V2O3F (Amm2); PBE+U; calculated smallest valence-to-conduction band separation at the same k-point: 1.05 eV